Computed values

- MoV3O8 in Cm, No. 8: SevenNet-0 (machine-learned potential) arithmetic mean of the Voigt and Reuss shear moduli 32.69 GPa, Young's modulus (Voigt–Reuss–Hill average) 90.05 GPa, Poisson's ratio (Voigt–Reuss–Hill average) 0.377, isotropic aggregate VP 6.322 km/s, transverse sound velocity vt of the polycrystalline aggregate 2.806 km/s, Debye characteristic temperature from elastic data 405.6 K
- Ge3Si5 in P3m1, -1.5% biaxial strain in the (0001) plane, other dimensions held: GFN1-xTB (tight binding) lowest optical-branch frequency at the BZ center (negative for an imaginary mode) 51.50 cm⁻¹
- RbAgI2 in P-3m1, No. 164, at 4 GPa: WC lowest optical-branch frequency at the BZ center (negative for an imaginary mode) 72.91 cm⁻¹
- Ga3Al3As5Sb in P3m1: r2SCAN (remark: without LO-TO splitting) highest optical phonon frequency at Γ 380 cm⁻¹